Computed values

We ran PET-OMat-S (machine-learned potential) on AuSbO2 in R-3m and found that its Voigt–Reuss–Hill shear modulus is 10.43 GPa, its Young's modulus (Voigt–Reuss–Hill average) is 30.17 GPa, its single-crystal elastic constant C11 is 110.8 GPa, its single-crystal elastic constant C12 is 65.12 GPa, its single-crystal elastic constant C13 is 83.18 GPa and its single-crystal elastic constant C33 is 198.7 GPa. When InAl3N4 (indium aluminum nitride) in #156 ((0001) plane strained biaxially by +2%, remaining dimensions unchanged) is calculated with DFT (PBEsol), the mean nearest-neighbour distance is 1.931 Å, the d_min(Al–first shell) is 1.890 Å and the distance from Al to its farthest first-shell neighbor is 1.970 Å. We ran MACE-MPA-0 (machine-learned potential) on InLiS (indium lithium sulfide) in #123 and found that its lowest optical phonon frequency at Γ (imaginary shown as negative) is -63.92 cm⁻¹. When ZrWGe4 (zirconium tungsten germanide) in #3 (+1.5% biaxial strain parallel to (001)) is calculated with DFT (PBE), the volume is 17.1 Å³ per atom.